Computed values

MACE-MPA-0 (machine-learned potential) gives tetragonal Ba₂Sr₂P₂O [I4/mmm] a GH of 29.51 GPa, a VRH Young's modulus of 73.61 GPa, an elastic stiffness coefficient c11 of 108.3 GPa, an elastic stiffness coefficient c12 of 28.17 GPa, an elastic stiffness coefficient c13 of 23.47 GPa and an elastic stiffness coefficient c33 of 76.62 GPa.
vdW-DF-cx predicts that trigonal intermetallic PtAl₅ [P-3m1] has a minimum optical phonon frequency ω_min at the Γ point (imaginary modes negative) of 70.63 cm-1.
r2SCAN gives tetragonal intermetallic MgPt₂Sn [I4/mmm] a mass per unit volume of 13.16 g/cm3, a nearest-neighbor distance averaged over all atoms of 2.795 Å, an a-axis lattice constant of 4.565 Å, a length of lattice vector c of 6.455 Å and an average nearest-neighbor distance at the 12-coordinate Sn site of 2.939 Å.
v2-sregTM predicts that Ga3Al2N4P [R3m] (-1% biaxial strain in the (10-10) plane) has a mean density of states in a window of roughly ±0.2 eV centred on EF of 0.068 states/eV per atom.
PBEsol predicts that orthorhombic Si₃Ge₂C [Imm2] has a mean density of states in a window of roughly ±0.4 eV centred on EF of 0.104 states/eV per atom, a highest zone-center phonon frequency of the computed cell of 742.6 cm-1 and an E_mix (ref. Si₅C and Ge₅C, both Imm2) of -45.48 meV atom⁻¹.
PBEsol gives trigonal nickel copper germanide (Ni₂Cu₂Ge) [P-3m1] (on the lattice of Ni2Zn2Ge) a ρ0λ along c of 9.085 10⁻¹⁶ Ω m².
AM05 gives MgScPdSn [F-43m] a ΔHf of -0.6 eV/atom.
PBEsol+DMFT gives tetragonal gadolinium copper manganese germanide (GdCuMnGe₂) [I-4m2] a max. long-lived d moment (PM state) of 2.945 μB and a largest instantaneous d-shell magnetic moment of 3.223 μB.
HSE06 predicts that MgAlIn2 [I-4m2] (+3% biaxial strain in the (001) plane, other dimensions held) (remark: doubtful: the k-mesh, or the interpolation on it, may be too coarse) has a mean density of states in a window of roughly ±0.2 eV centred on EF of 0.383 states/eV per atom and a mean Fermi velocity ⟨vF⟩ of 12.79 10⁵ m/s.
TASK gives rhombohedral PbZn₄Se₂Te₃ [R3m] (on the lattice of CdZn4Se2Te3) a theoretical VBM–CBM gap of 1.9 eV.
PBEsol gives tetragonal intermetallic BaLu₃ [P4/mmm] a θD from the mean sound velocity of 151.4 K.
PBEsol gives monoclinic Ag₄Ge₂TeS₅ [Cm] a highest zone-center phonon frequency of the computed cell of 400.0 cm-1 and an E_mix (ref. Ag₂GeS₃ and Ag₂GeTe₃, both Cmc21) of 13.03 meV atom⁻¹.